Computed values

| Crystal | System | Theory | Einstein wavenumber ν̃_E in the stiffest direction with the remaining atoms held fixed [cm⁻¹] |
|---|---|---|---|
| h-BN | beryllium–carbon defect pair (Be<sub>B</sub>–C<sub>B</sub>), at the measured lattice, charge -1, Cs symmetry, atom: the defect's C, with 3 N as neighbours | HSE | 1208 |